Calculated properties

With PBEsol+DMFT, we obtain for CrFeIr2 (space group Pmm2) a highest long-lived on-site d-electron moment in the paramagnetic (PM) phase of 0.445 μ_B and a largest instantaneous d-electron local moment of 2.028 μ_B. With r²SCAN, we obtain for Mn substituting for Ni in KNa2NiO2 (space group I4/mmm) (1 in 5) (remark: doubtful: two programs disagree under PBEsol) a highest spin magnetic moment among all atomic sites of 3.362 μ_B.